Computed values

1. HfSeH2 (R-3m): r2SCAN+D3(BJ) lattice constant a 3.477 Å, lattice constant c 29.10 Å, density 8.482 g/cm³, mean distance to the nearest neighbour 2.188 Å
2. MoSTe (R3m), +1% biaxial strain in the (0001) plane: r2SCAN+D3(BJ) lattice constant a 3.384 Å, lattice constant c 19.38 Å, density 6.625 g/cm³, mean distance to the nearest neighbour 2.526 Å, shortest distance from Mo to its first shell of neighbours 2.433 Å, longest distance from Mo to its first shell of neighbours 2.713 Å